Calculated properties

ZnO (P63mc) with Be on 2.78% of the Zn sites (1.2×10²¹ cm⁻³), periodic array of neutral dopants, at the undoped r2SCAN lattice, no spin-orbit coupling | TASK on r²SCAN geometries (remark: the same calculation in HSE06 missed its lab check) | calculated change in the band gap on doping (between the host-like band edges): 0.059 eV
Ta(NMe2)5 adsorbed on Si(100)-(2×1), with one NH2 and one H on each dimer, and every NH2 on the same side of the row, coverage 0.85 per nm², intact | HSE06-D3//r²SCAN+rVV10 (remark: not checked against measurements) | adsorption energy (negative if bound): -0.77 eV
gaseous NbO(NH2)3⁺, doublet, cation of: triamidooxoniobium | ωB97X-D3(BJ) | lowest Hirshfeld spin population on one amido ligand: 0.07 | highest Hirshfeld spin population on one amido ligand: 0.89
removal of one bromine atom from an isolated SbF2Br molecule to leave SbF2 | PBE0-D3(BJ)//ωB97X-D3(BJ) (remark: not checked against measurements) | bond dissociation energy at 0 K: 3.05 eV
cyclo[CH2CH2CH2CH2CHCH](ads) on TiN(100), N/Ti-terminated | r²SCAN+rVV10//rev-vdW-DF2 (remark: the same calculation in rev-vdW-DF2 missed its lab check on binding energies) | harmonic free energy of adsorption at 10 Pa (200 °C): 0.42 eV | harmonic free energy of adsorption at 10 Pa (300 °C): 0.67 eV | harmonic free energy of adsorption at 10 Pa (400 °C): 0.91 eV
a free-standing (001) film of 6 cation layers cut from antipolar orthorhombic (Pbca) ZrO2, indexed on a 10.1 × 5.3 × 5.1 Å cell, with 2 H2O taken up on each face per 53 Å² cell | r²SCAN on r²SCAN+rVV10 geometries (remark: the same calculation in r2SCAN+rVV10 missed its lab check) | surface energy (mean of both faces, relative to the crystal and free H2O at 0 K): 0.46 J/m² | energy change from the bare film (per H2O taken up, negative if favorable): -2.188 eV
gaseous SiCl2(NH2)2, name: diaminodichlorosilane | binary-encounter-Bethe (BEB) theory on Hartree-Fock orbitals with an ωB97M-V threshold (remark: not checked against measurements) | electron-impact ionization rate coefficient (Maxwellian electrons, kT = 2 eV): 2.2e-16 m³/s | electron-impact ionization rate coefficient (Maxwellian electrons, kT = 3 eV): 2.1e-15 m³/s | electron-impact ionization rate coefficient (Maxwellian electrons, kT = 5 eV): 1.6e-14 m³/s | electron-impact ionization rate coefficient (Maxwellian electrons, kT = 10 eV): 8.8e-14 m³/s
fluorinated anatase TiO2(001), with 4.7 terminal F per nm², etch step HCl(g) → Cl (on 1 Ti) + H (on 1 O) (HCl splitting its H-Cl bond, starting over Ti and O), 1.28 nm² cell | HSE06-D3(BJ)//r²SCAN+rVV10 (remark: not checked against measurements; other bonds change too) | energy of the same dissociation (from the separated reactants to its lowest product found, which may be bonded otherwise than in the equation): -0.67 eV
gas-phase dissociative ionization e⁻ + InMe3(SMe2) → InMe3 + Me2S⁺ + 2 e⁻ | ωB97M-V//ωB97X-D3(BJ) (remark: not checked against measurements) | thermochemical threshold energy at 0 K: 9.12 eV
ZrO2 in the polar orthorhombic Pca2_1 structure with Sc replacing 6.25% of the cations and O vacancies on 1.56% (compensating) and 1.56% (uncompensated) of the O sites, stress-free, one quasi-random Zr30Sc2O62 cell | r²SCAN+rVV10 | mean Bader charge of Sc: 2.12 e | mean Bader charge of Zr: 2.65 e | mean Bader charge of O: -1.35 e
wurtzite GaN (space group P6_3mc), Mn–vacancy complex (Mn_Ga–V_Ga), net spin 1 μB at charge +2 and 2 μB at charge +1 | HSE (remark: the spin is unsure; may be a broken-symmetry spin state; such values missed their lab check) | relaxation energy (charge +2, from the geometry of charge +1): 0.65 eV | Huang Rhys factor (charge +2, from the geometry of charge +1): 17 | effective phonon energy (charge +2, along the +2/+1 configuration coordinate): 33 meV | relaxation energy (charge +1, from the geometry of charge +2): 0.61 eV | Huang Rhys factor (charge +1, from the geometry of charge +2): 16 | effective phonon energy (charge +1, along the +2/+1 configuration coordinate): 33 meV
polar orthorhombic (Pca21) HfO2 with Ba on 3.12% of the cation sites and compensating vacancies on 1.56% of the O sites, stress-free, one quasi-random Hf31BaO63 cell, uniform polarization reversal with the polar and spacer layers swapping roles | r²SCAN+rVV10 (remark: this method missed its lab check; another path to the same state is lower; real films switch at far lower fields) | intrinsic coercive field from the path's steepest slope (forward): 16.5 MV/cm | intrinsic coercive field from the path's steepest slope (backward): 14.2 MV/cm